Calculated properties

When As$_{\mathrm{O}}$ in bixbyite In$_{2}$O$_{3}$ [Ia$\bar{3}$] (charge +2, spin 1/2, about C1 symmetry, nucleus: As with 1 O at 1.79 Å and 3 In at 2.43 to 2.76 Å, part of the defect and with the most spin) is calculated with HSE06 (remark: this charge is never the stable one), the ⁷⁵As nuclear quadrupole coupling constant is -305 MHz, the η$_{Q}$ is 0.37, the atomic spin population (Voronoi partitioning) is 0.598 electrons, the atomic s spin population ρ$_{s}$ (PAW sphere) is 0.004 electrons, the p-projected spin magnetization within the atom's PAW sphere is 0.319 electrons and the atomic d spin population ρ$_{d}$ (PAW sphere) is 0.004 electrons.
We ran G0W0@ωB97X-D3(BJ)//ωB97X-D3(BJ) on gaseous RhCl3 (name: rhodium trichloride) (remark: not checked against measurements; a ground state's spin is unsure) and found that its E$_{B}$ of occupied level 1 (numbered from the HOMO, degenerate levels grouped) is 10.3 eV, its E$_{B}$ of occupied level 2 (numbered from the HOMO, degenerate levels grouped) is 10.5 eV, its E$_{B}$ of occupied level 3 (numbered from the HOMO, degenerate levels grouped) is 11.6 eV, its E$_{B}$ of occupied level 4 (numbered from the HOMO, degenerate levels grouped) is 12.2 eV, its E$_{B}$ of occupied level 5 (numbered from the HOMO, degenerate levels grouped) is 13.2 eV and its E$_{B}$ of occupied level 6 (numbered from the HOMO, degenerate levels grouped) is 13.9 eV.
We ran PBEsol on HSE06 geometries on Cr$_{\mathrm{Ga}}$ in zinc blende GaAs (charge 0, spin 3/2, about C3v symmetry, nucleus: Ga with 4 As at 2.44 to 2.46 Å, 3.97 Å from the atom with the most spin, mean of 3 alike) and found that its atomic spin population (Voronoi partitioning) is 0.007 electrons.
When the C$_{\mathrm{N}}$–Ca$_{\mathrm{Al}}$ complex in wurtzite AlN (in its lowest form at each charge) is calculated with r2SCAN (remark: its two charges lie on unlike sites or axes; not checked against measurements), the acceptor ionization energy (0/-1) is 0.89 eV, the pressure coefficient of the (0/-1) charge transition level with respect to the valence band edge is 7 meV/GPa and the pressure dependence of the (0/-1) level depth below E$_{C}$, d(E$_{C}$ − E$_{T}$)/dP is 35 meV/GPa.
When the W primary knock-on atom (PKA) in WS$_{2}$ (2H polytype, bonded to 6 S, 150-atom cell at 0 K, at r2SCAN+rVV10's lattice, kicked along [-1 0.73 0.27 -0.02], 55° from pointing at a bonded neighbour, on a line that passes 0.8 Å from the W atom 3.1 Å ahead) is calculated with r²SCAN molecular dynamics (remark: not checked against measurements), the E$_{d}$ (any lasting lattice damage) is 49.1 eV.
We ran ωB97X-D3(BJ) on the gas-phase reaction WCl5 + SiH3OH → W(OSiH3)Cl4 + HCl (second reactant: a molecular model of a lone silanol, in its smallest model; surface modeled: silica) and found that its molar activation entropy from infinitely separated reactants along the doublet reaction path at 1 bar and 298 K is -170.4 J/(mol K) and its vibrational zero-point component of Δ‡H on the doublet PES referenced to the separated reactants is -6.7 kJ/mol.
When amorphous solid Ir$_{60}$Ta$_{15}$N$_{25}$ (melt-quenched) is calculated with PBEsol (remark: its elements have begun to separate, so it may depend on the cell's size; a learned potential made the glass), the minimum Ta–Ta pair distance r$_{min}$ is 2.98 angstrom, the shortest Ta–N distance is 1.86 angstrom, the shortest Ta–Ir distance is 2.53 angstrom, the minimum N–N pair distance r$_{min}$ is 2.47 angstrom, the shortest N–Ir distance is 1.85 angstrom and the minimum Ir–Ir pair distance r$_{min}$ is 2.43 angstrom.
When the reaction Si-O + H2S → Si-SH + H-O of one molecule with one Si-O bond in amorphous-phase HfSiO$_{4}$ (at one 1.62 Å bond picked as typical, with the attacked Si bonded to 4 O, and the leaving O to 2 Si at an angle of 138° to the bond) is calculated with r²SCAN+rVV10 (remark: this method missed its lab check on reaction energies; a learned potential made the glass; other bonds change too; the search is unsure in glasses with a metal), the reaction Gibbs energy at 25 °C and 1 bar partial pressure of each gas is 1.47 eV, the reaction Gibbs energy at 400 °C and 1 bar partial pressure of each gas is 2.13 eV and the reaction Gibbs energy at 900 °C and 1 bar partial pressure of each gas is 2.97 eV.
We ran r2SCAN on wurtzite ZnO with Ca on 25% of the cation sites ((0001) film at -2% biaxial strain, one quasi-random Zn36Ca12O48 cell) (remark: not checked against measurements) and found that its a-axis length is 3.311 angstrom and its c is 5.376 angstrom.
We ran transition-state theory on r²SCAN+rVV10 on the reaction SiH4(g) + H* → SiH3* + H2(g) (exchange with a surface group; the molecule's H atom bonds to the surface group's H atom, and the rest of the molecule stays on the surface) at a surface N atom on InN(000$\bar{1}$) with adsorbed H (H on three top atoms in four, 1.30 nm² cell) (remark: not checked against measurements) and found that its log10 of the reaction rate per free site in s⁻¹ from the gas at 1 Torr and 400 °C is 2.4, its log10 of the reaction rate per free site in s⁻¹ from the gas at 1 Torr and 550 °C is 2.5, its log10 of the reaction rate per free site in s⁻¹ from the gas at 1 Torr and 700 °C is 2.6, its lg(k/s⁻¹), adsorbed state → TS, at 400 °C is 8.5, its lg(k/s⁻¹), adsorbed state → TS, at 550 °C is 9.5 and its lg(k/s⁻¹), adsorbed state → TS, at 700 °C is 10.1.
When an O atom (neighbours Ga at 1.85 Å (which has 4 O), Ga at 1.86 Å (4 O), Zn at 2.03 Å (4 O); 3.43 Å from the defect) at an O vacancy (charge 0; the missing O was bonded to 1 In, 1 Ga and 1 Zn; nearest metals In at 1.3 Å, Ga at 1.7 Å, Zn at 3.2 Å, In at 3.4 Å and Zn at 3.5 Å) in amorphous In-Ga-Zn oxide (In:Ga:Zn = 1:2:1) is calculated with r2SCAN (remark: not checked against measurements; a learned potential made the glass; includes a lasting rearrangement of the glass; with the core hole its sign may differ), the initial-state oxygen 1s core-electron binding energy minus its mean value in the film without defects is 0.11 eV and the ΔE$_{B}$(O 1s, initial state) with respect to the same site in the defect-free cell is -0.69 eV.
When an O atom (neighbours Ga at 1.90 Å (which has 5 O), Ga at 1.99 Å (5 O), In at 2.22 Å (6 O), In at 2.37 Å (6 O)) in amorphous In-Ga-Zn-O (In:Ga:Zn = 2:3:1) (defect-free, quenched sample 2, 1 eV broadening, energy scale calibrated to ZnO's measured peak) is calculated with r²SCAN with a full core hole (remark: not checked against measurements; a learned potential made the glass), the O K-edge XANES peak height (absolute cross section, peak 1 of 3) is 1.77 Mb, the X-ray absorption cross-section σ at the 2nd of 3 O K-edge peaks is 0.68 Mb and the O K-edge XANES peak cross-section (peak 3 of 3) is 0.68 Mb.
We ran r²SCAN on r²SCAN+rVV10 geometries on an F atom (bonded to C; one of 2 alike) of intact adsorbed CF3 on bare, unpassivated (001) surface of the C54 polymorph of TiSi$_{2}$ (coverage 0.64 per nm²) (remark: the thin slab distorts; the surface is metastable, as it has a lower form) and found that its Bader atomic charge q(F) in the electronic ground state is -0.68 e, its atoms-in-molecules (AIM) charge on F with the core vacancy present and its charge counted is 0.02 e, its change in adsorbate Bader electron population from the ground state to the core-hole state (overestimates electron transfer) is 0.37 and its spread of initial-state F 1s binding-energy shifts over like sites (maximum minus minimum) is 0.08 eV.
We ran r2SCAN on a Zn atom (bonded to 5 O at 1.95 to 2.18 Å) in amorphous In-Zn oxide (In:Zn = 1:2) (defect-free, quenched sample 4) (remark: such values missed their lab check; a learned potential made the glass) and found that its ⁶⁷Zn quadrupolar coupling constant C_Q is 17.5 MHz and its asymmetry parameter η of the electric field gradient tensor is 0.54.
We ran harmonic transition-state theory on r²SCAN+rVV10//rev-vdW-DF2 on the reaction HI* → H* + I* on Si-terminated NiSi2(111) precovered with 6.9 I per nm² (1.15 nm² cell) (remark: the same calculation in rev-vdW-DF2 missed its lab check on clean surfaces' barriers; any barrier to entering the layer is left out) and found that its log₁₀ of the reaction probability per gas-surface collision at 300 °C, without blocking by the layer is -3.5.
When the gas-phase dissociative electron attachment e⁻ + LaEt2(OH) → LaEt2 + OH⁻ is calculated with ωB97M-V//ωB97X-D3(BJ) (remark: not checked against measurements), the thermochemical threshold E$_{th}$(0 K) is 3.77 eV.
We ran optB88-vdW//rev-vdW-DF2 on the reaction Zr(cyclo[C(CH2)CHCHCHCH])(MeCp)* → Zr(MeCp)* + cyclo[C(CH2)CHCHCHCH]* on Al-terminated D023-ZrAl3(110) (remark: the same calculation in rev-vdW-DF2 missed its lab check; only an estimate, as no saddle converged) and found that its E$_{TS}$ − E$_{IS}$, with the adsorbed reactant as initial state is 0.71 eV.
We ran HISS on the C$_{\mathrm{O}}$–H$_{\mathrm{i}}$ complex in HfZrO$_{4}$ [Pc] (on the O site with 1 Hf + 2 Zr neighbours at a mean 2.11 Å, net spin 0 μB at charge +1 and 1 μB at charge 0) (remark: a lower electronic state was found; one charge is never the lowest (negative U); such values missed their lab check) and found that its vertical defect-to-conduction-band transition energy, initial charge 0 is 5.45 eV.
When atomic boron (one atom) on free-standing pristine ML 1H-WS$_{2}$ is calculated with transition-state theory on rev-vdW-DF2 on r²SCAN+rVV10 geometries (remark: not checked against measurements; bonds of the sheet break open; only between two bound sites, not for getting free; rough, by a factor of ten or more; no tunnelling), the log10 of the jump frequency in s⁻¹ from the landing site over the through-membrane barrier at 25 °C is 6.2 and the log10 of the jump frequency in s⁻¹ from the landing site over the through-membrane barrier at 400 °C is 10.0.
We ran r²SCAN with half a core hole on an O atom (neighbours Zn at 1.91 Å (which has 5 O), Zn at 1.95 Å (5 O), In at 2.19 Å (6 O), In at 2.49 Å (5 O)) in amorphous InGaZnO4 of low density (5.53 g/cm³) (defect-free, quenched sample 7, 1 eV broadening, energy scale calibrated to ZnO's measured peak) (remark: not checked against measurements; a learned potential made the glass) and found that its O K-edge XANES peak height (absolute cross section, peak 1 of 4) is 0.89 Mb, its X-ray absorption cross-section σ at the 2nd of 4 O K-edge peaks is 1.00 Mb, its O K-edge XANES peak cross-section (peak 3 of 4) is 0.65 Mb and its cross section at the 4th of 4 maxima in the O K-edge XANES is 0.45 Mb.
When the reaction consuming 2 Ni(PF$_{3}$)$_{4}$(g) and 4 SiHCl$_{3}$(g) and releasing 3 SiCl$_{4}$(g), 8 PF$_{3}$(g) and 2 H$_{2}$(g) per Ni$_{2}$Si(s) formed is calculated with optB88-vdW//rev-vdW-DF2 (remark: this method missed its lab check, putting depositions too far uphill), the E$_{elec}$(products) − E$_{elec}$(reactants) is 2.41 eV, the ΔG at 200 °C with each gas at 1 bar is -3.02 eV, the ΔG at 300 °C with each gas at 1 bar is -4.03 eV and the ΔG at 400 °C with each gas at 1 bar is -5.01 eV.
We ran r²SCAN+rVV10 on a surface O atom (bonded to H and 2 Al, and to Zr of the adsorbate; level with the adsorbate-free surface's top heavy atom) beside the adsorbed product of the step O-H* + O-ZrCl3* → (O)2ZrCl2* + HCl (earlier: ZrCl4 binds at O-H and loses Cl as HCl) on hydroxylated α-Al$_{2}$O$_{3}$(0001) surface with 15.3 bridging OH groups per nm² (coverage 0.73 per nm²) (remark: the product may have lower forms) and found that its oxygen–zirconium bond distance to the adsorbate is 2.23 angstrom.
When the reaction Rh(C2H4)2(Cp)* → Rh(cyclo[CCHCHCHCH])(C2H4)2* + H* on Rh(100) is calculated with harmonic transition-state theory on r²SCAN+rVV10//rev-vdW-DF2 (remark: the same calculation in rev-vdW-DF2 missed its lab check on barriers; the barrier may be far too high, as the path may not begin at the reactant's lowest pose), the log10 of the reactive sticking coefficient at 300 °C is 0.0.
We ran PBEsol on cluster of 2 In atoms on Pt(111) (lowest form found, unreacted with the surface) (remark: the same calculation in r2SCAN+rVV10 missed its lab check) and found that its E$_{b}$/n relative to isolated adatoms (positive = attractive) is -0.05 eV, its binding energy of one atom to the rest of the adsorbed cluster, relative to an isolated adatom (positive if bound) is -0.10 eV and its per-atom atomization energy of the supported cluster, to free atoms and the bare surface is 4.00 eV.
We ran r²SCAN+rVV10 on BaZrO$_{3}$ perovskite (2 Al_Zr + 1 O vacancy per 8 f.u.) (lowest arrangement found, stress-free, space group Amm2) (remark: not checked against measurements; its symmetry isn't settled) and found that its O character of the VBM is 0.99, its normalized projection of the CBM onto Zr atoms is 0.90, its normalized projection of the CBM onto Ba atoms is 0.06 and its normalized projection of the CBM onto O atoms is 0.05.
We ran r²SCAN + transition-state theory on V_O in a-In-Ga-Zn-O (In:Ga:Zn = 1:1:2) (162-atom sample no. 4) (remark: a learned potential made the glass; not checked against measurements; corrected for the glass's own relaxation) and found that its log10 D$_{eff}$ [cm²/s] (T = 100 °C, E$_{F}$ = CBM, trapping at q = 0) is -18.3, its log10 D$_{eff}$ [cm²/s] (T = 200 °C, E$_{F}$ = CBM, trapping at q = 0) is -14.6, its log10 D$_{eff}$ [cm²/s] (T = 300 °C, E$_{F}$ = CBM, trapping at q = 0) is -12.3 and its log10 D$_{eff}$ [cm²/s] (T = 400 °C, E$_{F}$ = CBM, trapping at q = 0) is -10.8.
We ran HSE06 on B on O's site in rhombohedral LaAlO3 [R-3c] (remark: r2SCAN misplaces the host's 4f levels; the host's gap may be too narrow) and found that its (+3/+2) defect level above the top of the valence band is 3.54 eV, its (+3/+2) defect level below the bottom of the conduction band is 1.94 eV, its (+2/-1) defect level above the top of the valence band is 3.75 eV, its (+2/-1) defect level below the bottom of the conduction band is 1.73 eV, its (-1/-2) defect level above the top of the valence band is 4.34 eV and its (-1/-2) defect level below the bottom of the conduction band is 1.14 eV.
We ran r²SCAN+rVV10 on rev-vdW-DF2 geometries on an ordered monolayer of the phosphonic acid C10H6F17O3P (R-PO(OH)2 → RPO3H* + ½ H2, R = 1H,1H,2H,2H-perfluorodecyl) on pristine Re(0001) (remark: this kind of calculation missed its lab check) and found that its energetically most favorable coverage on a per-molecule basis (out of 2.54, 3.05 and 3.81) is 3.81 molecules/nm².
We ran transition-state theory on PBEsol on a single Mg adatom on Hf(0001) (remark: the same calculation in r2SCAN+rVV10 missed its lab check on barriers; only a scale, as the barrier is under 3 kT) and found that its hopping rate per path in the easiest direction at 100 °C is 1.7e+11 s⁻¹, its hopping rate per path in the easiest direction at 250 °C is 3.8e+11 s⁻¹ and its hopping rate per path in the easiest direction at 400 °C is 5.9e+11 s⁻¹.
We ran harmonic transition-state theory on RPBE//rev-vdW-DF2 on the reaction SiHCl$_{3}$* → SiHCl$_{2}$* + Cl* on Si-terminated NbSi$_{2}$(10$\bar{1}$2) precovered with 3.9 CH$_{3}$O per nm² (1.53 nm² cell) (remark: the path may rise further; only an estimate, as no saddle converged; may be too fast, as any rise to the separated fragments isn't counted) and found that its log₁₀ of the reaction probability per gas-surface collision at 300 °C, without blocking by the layer is -12.4.
We ran r²SCAN ΔSCF on r²SCAN+rVV10 geometries on a C atom (in C2H5Al; bonded to 2 H, C and Al) of the adsorbed product of the step O-H* + O-AlEt2* → (O)2AlEt* + C2H6 (earlier: AlEt3 monomer binds at O-H and loses Et as C2H6) on hydroxylated hexagonal La2O3(0001), with 10.0 OH per nm² (coverage 0.83 per nm²) (remark: not checked against measurements; one of several forms of this termination; the surface is metastable, as it has a lower form; the product may have lower forms) and found that its C 1s ΔBE (initial state) relative to C bonded to Al, C and 2 H in gaseous AlEt3 is -1.29 eV.
We ran r²SCAN+rVV10 with HSE06 band edges on N$_{\mathrm{i}}$ in stibnite Sb$_{2}$S$_{3}$ (with the pure elements as reservoirs) (remark: a lower state may be missing; not checked against measurements) and found that its energy of defect formation with the Fermi level at the gap centre is 1.78 eV and its thermodynamically stable charge state at E$_{F}$ = E$_{VBM}$ + E$_{g}$/2 is -1 e.